Within Meep, on r2SCAN with the gap of HSE06, Ag3Sn2Si3P6 in I-43m, cubic is found to have a wire-grid polarisation extinction ratio for 365 nm light of 64.2 dB and a WGP transmittance at 365 nm of 58 %.